{"compound": "gaseous As(OH)(OiPr)2", "system": "name: hydroxydiisopropoxyarsine", "method": "PBE0-D3(BJ)//ωB97X-D3(BJ)", "remark": "not checked against measurements", "vertical IE [eV]": 9.38, "first adiabatic ionization energy [eV]": 8.69, "adiabatic EA (anion relaxes to weakly associated fragments) [eV]": 0.43, "VDE of the anion (dissociated into weakly bound fragments) [eV]": 1.85}
{"compound": "gaseous CrCp(NH2)", "system": "name: amido(cyclopentadienyl)chromium", "method": "B2GP-PLYP-D3(BJ)//ωB97X-D3(BJ)", "remark": "not checked against measurements; spin-contaminated", "vertical IE [eV]": 6.86}
{"compound": "gaseous PtHMe(cod)", "system": "name: (1,5-cyclooctadiene)hydrido(methyl)platinum", "method": "PBE0-D3(BJ)//ωB97X-D3(BJ)", "remark": "not checked against measurements", "vertical IE [eV]": 7.85, "first adiabatic ionization energy [eV]": 7.67}
{"compound": "gaseous Ti(NMe2)3(O2CH)", "system": "name: tris(dimethylamido)(formato)titanium", "method": "B2GP-PLYP-D3(BJ)//ωB97X-D3(BJ)", "remark": "not checked against measurements", "vertical IE [eV]": 7.75, "first adiabatic ionization energy [eV]": 6.90, "EA_ad [eV]": 0.50, "VDE (anion) [eV]": 0.94}
{"compound": "gaseous CrOCl4", "system": "name: tetrachlorooxochromium", "method": "PBE0-D3(BJ)//ωB97X-D3(BJ)", "remark": "not checked against measurements", "vertical IE [eV]": 10.58}
{"compound": "gaseous HfCl3(OEt)", "system": "name: trichloro(ethoxo)hafnium", "method": "CCSD(T)//ωB97X-D3(BJ)", "remark": "not checked against measurements", "vertical IE [eV]": 11.32, "first adiabatic ionization energy [eV]": 10.56, "EA_ad [eV]": 0.60, "VDE (anion) [eV]": 1.94}
{"compound": "gaseous SeH(NHtBu)", "system": "name: (tert-butylamido)hydridoselenium", "method": "PBE0-D3(BJ)//ωB97X-D3(BJ)", "remark": "not checked against measurements", "vertical IE [eV]": 8.75, "adiabatic EA (anion relaxes to weakly associated fragments) [eV]": 0.43, "VDE of the anion (dissociated into weakly bound fragments) [eV]": 2.57}
{"compound": "gaseous NbCl4(OiPr)", "system": "name: tetrachloro(isopropoxo)niobium", "method": "PBE0-D3(BJ)//ωB97X-D3(BJ)", "remark": "not checked against measurements", "vertical IE [eV]": 10.25, "vertical EA [eV]": 1.74, "EA_ad [eV]": 2.69, "VDE (anion) [eV]": 2.95}
{"compound": "gaseous WOCl4(thf)", "system": "name: tetrachlorooxo(tetrahydrofuran)tungsten", "method": "B2GP-PLYP-D3(BJ)//ωB97X-D3(BJ)", "remark": "not checked against measurements", "vertical IE [eV]": 10.65, "first adiabatic ionization energy [eV]": 9.47, "vertical EA [eV]": 2.78, "EA_ad [eV]": 3.07, "VDE (anion) [eV]": 3.24}
{"compound": "gaseous GeCl2(NEtMe)", "system": "name: dichloro(ethylmethylamido)germanium", "method": "CCSD(T)//ωB97X-D3(BJ)", "remark": "not checked against measurements", "vertical IE [eV]": 8.14, "vertical EA [eV]": 2.19, "EA_ad [eV]": 3.05, "VDE (anion) [eV]": 3.91}
{"compound": "gaseous TaO(OH)(OtBu)2", "system": "name: bis(tert-butoxo)(hydroxo)oxotantalum", "method": "B2GP-PLYP-D3(BJ)//ωB97X-D3(BJ)", "remark": "not checked against measurements", "vertical IE [eV]": 9.83, "first adiabatic ionization energy [eV]": 9.31}
{"compound": "gaseous YCl3(PMe3)", "system": "name: trichloro(trimethylphosphine)yttrium", "method": "r2SCAN-D4//ωB97X-D3(BJ)", "remark": "not checked against measurements", "vertical IE [eV]": 9.48, "first adiabatic ionization energy [eV]": 8.37, "EA_ad [eV]": 0.68, "VDE (anion) [eV]": 1.22}
{"compound": "gaseous MnCp(CO)2(NCMe)", "system": "name: (acetonitrile)dicarbonyl(cyclopentadienyl)manganese", "method": "B2GP-PLYP-D3(BJ)//ωB97X-D3(BJ)", "remark": "not checked against measurements", "vertical IE [eV]": 7.14}
{"compound": "gaseous P(NH2)(OtBu)2", "system": "name: aminobis(tert-butoxy)phosphine", "method": "PBE0-D3(BJ)//ωB97X-D3(BJ)", "remark": "not checked against measurements", "vertical IE [eV]": 8.09, "first adiabatic ionization energy [eV]": 7.10}
{"compound": "gaseous NbEtCl4", "system": "name: tetrachloro(ethyl)niobium", "method": "CCSD(T)//ωB97X-D3(BJ)", "remark": "not checked against measurements", "vertical IE [eV]": 10.11, "first adiabatic ionization energy [eV]": 8.76, "vertical EA [eV]": 2.32, "EA_ad [eV]": 2.73, "VDE (anion) [eV]": 2.96}
{"compound": "gaseous WF5(NiPr2)", "system": "name: (diisopropylamido)pentafluorotungsten", "method": "r2SCAN-D4//ωB97X-D3(BJ)", "remark": "not checked against measurements", "vertical IE [eV]": 9.38, "vertical EA [eV]": 1.77, "EA_ad [eV]": 2.21, "VDE (anion) [eV]": 2.54}